With transition-state theory on ωB97M-V//r²SCAN+rVV10, we obtain for the reaction O-H* + AlMe3 → O-AlMe2* + CH4 (AlMe3 = trimethylaluminium) at a full inhibitor layer of acetic acid (bound by AcOH + OH* → C2H3O2* + H2O; 3.4 per nm²) on a-SiO₂ with a surface OH coverage of 4.1 per nm² (surface cell area 1.45 nm², p = 10 Pa) (remark: not checked against measurements; one patch of a glass that a learned potential made; the slab has a lower form; with estimated vibrations) an Arrhenius activation energy referenced to the adsorbed state at 250 °C of 1.18 eV, a common logarithm of the forward reaction rate coefficient (per second, from the adsorbed state) at 250 °C of 1.8, a decadic logarithm of the reverse reaction rate constant, k in s⁻¹, at 250 °C of -14.2, an activation energy from the local Arrhenius slope for gaseous product desorption at 250 °C of 0.08 eV, a log10(k_des/s⁻¹) of the gaseous product at 250 °C of 12.1 and a log10 of the fraction of impinging molecules that react at 250 °C of -5.5.